{"compound": "PdIn", "space_group": "Pm-3m", "system": "Cr substituting for Pd, 1 in 16", "method": "DFT-r2SCAN", "electronic DOS in a window of about ±0.4 eV centered on the Fermi energy [states/eV per atom]": 0.342, "spin polarization near the Fermi level [%]": -2.31, "max. atomic spin moment ms [μ_B]": 3.935}